First-principles data

Q: What does DFT-r2SCAN give for tetragonal YZr2Zn3 in P4/mmm?
A: The formation energy is -0.32 eV per atom.

Task: estimate the DFT-HSE06 result for trigonal NiAs2O6 in P-31m.
Answer: calculated band gap 4.64 eV

Q: What does r2SCAN+rVV10 give for monoclinic NpS4Cl4 in C2/m?
A: The magnetic moment at the Np site is 2.85 Bohr magnetons.

Q: What does DFT-r2SCAN give for monoclinic LaYO3 in C2?
A: The bandgap pressure coefficient α_P is 6.0 meV/GPa, the calculated band-gap deformation potential dE_g/d ln V is -0.77 eV, the calculated V(∂E_g^dir/∂V) is -1.88 eV and the K is 130 GPa.